First-principles data

1. ordered TiMoS0.5Se3.5 (space group P3m1, #156), neutral missing Ti atom (v_Ti) (site 1 of 2), 36-atom cell: r2SCAN+D3(BJ) average outward movement of the atoms coordinating the defect site 0.455 Å, greatest distance moved by any host atom 1.151 Å
2. Ca5HP3 (space group P63/mcm, #193), neutral missing Ca atom (v_Ca) (14-fold site), 36-atom cell: DFT (r2SCAN) average outward movement of the atoms coordinating the defect site -0.060 Å, greatest distance moved by any host atom 0.246 Å